{"compound": "MgZn2Al", "space_group": "Cmcm", "method": "DFT-r2SCAN", "width of the energy range where the principal components of Re ε differ in sign [eV]": 0.00, "interband ε_2 averaged over 800–2500 nm": 57}
{"compound": "SrSnSi", "space_group": "C2/m", "method": "DFT-r2SCAN", "width of the energy range where the principal components of Re ε differ in sign [eV]": 0.00, "interband ε_2 averaged over 800–2500 nm": 9.7}
{"compound": "Co4Al5Si", "space_group": "C2/m", "method": "DFT-r2SCAN", "width of the energy range where the principal components of Re ε differ in sign [eV]": 0.00, "interband ε_2 averaged over 800–2500 nm": 32}
{"compound": "Mg2Pt5CuB2", "space_group": "P4/mbm", "method": "DFT-r2SCAN", "width of the energy range where the principal components of Re ε differ in sign [eV]": 0.00, "interband ε_2 averaged over 800–2500 nm": 43}
{"compound": "CaYRh", "space_group": "I4mm", "method": "r²SCAN+rVV10", "width of the energy range where the principal components of Re ε differ in sign [eV]": 0.00, "interband ε_2 averaged over 800–2500 nm": 32}
{"compound": "La2Al3Sn3", "space_group": "Pmmm", "method": "DFT-r2SCAN", "width of the energy range where the principal components of Re ε differ in sign [eV]": 0.00, "interband ε_2 averaged over 800–2500 nm": 49}
{"compound": "CaCuZn2", "space_group": "Cmcm", "method": "DFT-r2SCAN", "width of the energy range where the principal components of Re ε differ in sign [eV]": 0.00, "interband ε_2 averaged over 800–2500 nm": 37}
{"compound": "PdCuSb4", "space_group": "P21/c", "method": "DFT-r2SCAN", "width of the energy range where the principal components of Re ε differ in sign [eV]": 0.00, "interband ε_2 averaged over 800–2500 nm": 49}